First-principles data

- gas-phase reaction Cu(dmap)2 + H2 → CuH(dmap) + Hdmap, dmap: 1-dimethylamino-2-propoxo: transition-state theory on ωB97M(2)//PBE0-D3(BJ) (remark: not checked against measurements; the saddle lies below the separated products; oxidative addition wasn't searched) log10(k′/s⁻¹), with k′ the pseudo-first-order rate constant at 100 Pa co-reactant and 200 °C -8.6, log10(k′/s⁻¹), with k′ the pseudo-first-order rate constant at 100 Pa co-reactant and 300 °C -6.5, log10(k′/s⁻¹), with k′ the pseudo-first-order rate constant at 100 Pa co-reactant and 400 °C -5.0